- Ti5Ni3 in P4/mmm: r2SCAN meta-GGA (remark: the magnetic order is undecided) net magnetization 0.00 μ_B/atom
- B₂Mn₃O₆ in No. 58: r2SCAN+U (remark: the magnetic order is undecided) net magnetization 0.00 μ_B/atom